Calculated properties

monoclinic Sn₃Ge₄ (space group C2/m, no. 12) was studied in GGA-PBEsol, where its average volume per atom equals 27.7 Å^3/atom.

A neutral H interstitial in Mg3MoO6 (space group R-3) (40-atom cell) was studied in LDA, where its net spin magnetic moment per cell equals 1 μ_B and its maximum local spin moment equals 0.574 μ_B.

Au substituting for Ni in Y3NiAl3 (space group P-1) (1 in 4) was studied in GGA-PBEsol, where its lattice parameter a equals 4.255 Å, its b equals 5.810 Å, its c lattice constant equals 13.65 Å, its mean dopant-site bond length (CN = 8) equals 2.867 Å and its lattice volume change on a per-atom basis equals 2.865 %.

monoclinic HfTaWSn (space group Pm, no. 6) was studied in BLYP (remark: doubtful: it includes the strain energy of another functional's geometry), where its excess enthalpy over a mechanical mixture of P21/m HfW₂Sn and P21/m HfTa₂Sn equals -32.97 meV per atom.